Simulation summary

rhombohedral BiSbSe2Te (#160) was studied in PBEsol+D3(BJ) (remark: doubtful: the gap is so narrow that the bands may be inverted), where its hole conductivity effective mass (directional harmonic mean) equals 0.067 m₀.

monoclinic Sc4In2GaAlN8 (#8) was studied in PBEsol, where its hole conductivity effective mass (directional harmonic mean) equals 0.484 m₀ and its Sc4In3AlN8–Sc4Ga3AlN8 mixing energy (Cm endmembers as reference) equals 5.506 meV per atom.

rhombohedral La4AlGa3O12 (#148) was studied in PBE+D3(BJ), where its hole conductivity effective mass (directional harmonic mean) equals 1.732 m₀.

Within r2SCAN, monoclinic GeHf3Sn2N8 (#6) (remark: doubtful) is found to have a hole conductivity effective mass (directional harmonic mean) of 2.092 m₀.

Within revTPSS, rhombohedral Ca3AsPO8 (#160) (remark: doubtful) is found to have a hole conductivity effective mass (directional harmonic mean) of 2.397 m₀.

orthorhombic Cd2Zn2TeSe3 (#42) was studied in PBE+D3, where its hole conductivity effective mass (directional harmonic mean) equals 0.154 m₀.

trigonal SnGe2SeTe2 (#156) was studied in PBE, where its hole conductivity effective mass (directional harmonic mean) equals 0.201 m₀, its Hill shear modulus equals 22.11 GPa, its Hill Young's modulus EH equals 53.96 GPa, its second-order elastic constant C11 equals 81.83 GPa and its second-order elastic constant C12 equals 19.32 GPa.

Within PBE, monoclinic LuAlGa2O6 (#8) (remark: doubtful) is found to have a hole conductivity effective mass (directional harmonic mean) of 4.828 m₀.

A 2D sheet of monoclinic ordered MoS1.5Se0.5 (#11) (2 layers thick) was studied in optB88-vdW, where its hole conductivity effective mass (directional harmonic mean) equals 1.396 m₀.

Within rev-vdW-DF2, a sheet of Sb4Se3Te3 (P2/m) (2 layers) (remark: doubtful: the gap is so narrow that the bands may be inverted) is found to have a hole conductivity effective mass (directional harmonic mean) of 0.166 m₀.

Within r2SCAN+D3(BJ), rhombohedral Cd2AsPSe6 (#146) is found to have a hole conductivity effective mass (directional harmonic mean) of 0.848 m₀, a Hill shear modulus of 15.93 GPa, a Hill Young's modulus EH of 40.13 GPa, a CdPSe3–CdAsSe3 mixing energy (R-3 endmembers as reference) of 2.583 meV per atom and a ν (Hill average) of 0.259.

Within LDA, W3MoS4Te4 (Pm) is found to have a hole conductivity effective mass (directional harmonic mean) of 1.199 m₀.

Within AM05, orthorhombic SnGeSi6O16 (#69) is found to have a hole conductivity effective mass (directional harmonic mean) of 1.311 m₀ and a GeSi3O8–SnSi3O8 mixing energy (Pmmm endmembers as reference) of -1.565 meV per atom.

A 2D sheet of trigonal HfPt2S6 (#162) (2 layers thick) was studied in PBEsol, where its hole conductivity effective mass (directional harmonic mean) equals 0.969 m₀.

A 2D sheet of trigonal ordered Hf0.75Zr0.25Se2 (#164) (2 layers thick) was studied in r2SCAN+rVV10, where its hole conductivity effective mass (directional harmonic mean) equals 0.196 m₀.

monoclinic MgInGaSnN4 (#6) was studied in PBEsol, where its hole conductivity effective mass (directional harmonic mean) equals 0.408 m₀, its Hill shear modulus equals 66.51 GPa, its Hill Young's modulus EH equals 172.3 GPa, its maximum phonon frequency at Γ (simulation cell) equals 666.1 cm-1 and its MgGa2SnN4–MgIn2SnN4 mixing energy (Pm endmembers as reference) equals -1.599 meV per atom.

Hf2ZrS3Se3 (Cm) was studied in r2SCAN, where its hole conductivity effective mass (directional harmonic mean) equals 0.293 m₀.

orthorhombic Li2CuAgGa4S8 (#38) was studied in PBE+D3(BJ) (remark: doubtful), where its hole conductivity effective mass (directional harmonic mean) equals 0.813 m₀.

monoclinic ZnPS3 (#12) was studied in r2SCAN+D3(BJ), where its hole conductivity effective mass (directional harmonic mean) equals 0.663 m₀.

orthorhombic Ti4N4Cl3Br (#42) was studied in r2SCAN+D3(BJ)-ATM (remark: doubtful), where its hole conductivity effective mass (directional harmonic mean) equals 0.355 m₀.

In2Al2As3Sb (Pmm2) was studied in PBEsol (remark: doubtful), where its hole conductivity effective mass (directional harmonic mean) equals 0.090 m₀.

ZrGeSi4N8 (Pm) was studied in GFN1-xTB (tight binding) (remark: doubtful), where its hole conductivity effective mass (directional harmonic mean) equals 2.278 m₀.

A sheet of CuI (P4/nmm) (5 layers) was studied in PBE+D3(BJ), where its hole conductivity effective mass (directional harmonic mean) equals 0.452 m₀.

Within r2SCAN, monoclinic YLu3O6 (#8) is found to have a hole conductivity effective mass (directional harmonic mean) of 0.963 m₀, a maximum phonon frequency at Γ (simulation cell) of 621.4 cm-1 and an Y2O3–Lu2O3 mixing energy (P-3m1 endmembers as reference) of 1.812 meV per atom.

Within PBEsol, hexagonal Sc2OSSe (#186) is found to have a hole conductivity effective mass (directional harmonic mean) of 0.429 m₀, a Hill shear modulus of 45.98 GPa, a Hill Young's modulus EH of 118.8 GPa, a second-order elastic constant C11 of 180.6 GPa and a second-order elastic constant C12 of 82.28 GPa.

Within LDA, a sheet of 2H-SnS2 (P-3m1) (3 layers) is found to have a hole conductivity effective mass (directional harmonic mean) of 1.951 m₀.

Within WC, trigonal MgZn2Si3N6 (#157) (remark: doubtful) is found to have a hole conductivity effective mass (directional harmonic mean) of 0.743 m₀.

Within LDA, rhombohedral GeSb2Se4 (#160) (remark: doubtful: the gap is so narrow that the bands may be inverted) is found to have a hole conductivity effective mass (directional harmonic mean) of 0.140 m₀.

rhombohedral Ga2AlInO6 (#146) was studied in LAK, where its hole conductivity effective mass (directional harmonic mean) equals 1.693 m₀.

Within PBE, monoclinic InSbY3Al3N8 (#6) (remark: doubtful) is found to have a hole conductivity effective mass (directional harmonic mean) of 1.546 m₀.

orthorhombic Sc2AlN3 (#63) was studied in LDA (remark: doubtful: the gap is so narrow that the bands may be inverted), where its hole conductivity effective mass (directional harmonic mean) equals 0.406 m₀.

A 2D sheet of Mo4S6TeSe was studied in GFN1-xTB (tight binding), where its hole conductivity effective mass (directional harmonic mean) equals 2.982 m₀.